Simulation summary

PBEsol gives HfNbN2 (P-6m2) a density of electronic states g(E) within roughly 0.2 eV on either side of the Fermi level of 0.347 states/eV per atom and a ⟨vF⟩ of 4.553 10⁵ m/s.

PBEsol gives a (110)-oriented film of ordered Ta0.25Nb0.75 (about 12 Å thick, with Au for the outermost Nb) a density of electronic states g(E) within roughly 0.2 eV on either side of the Fermi level of 1.035 states/eV per atom.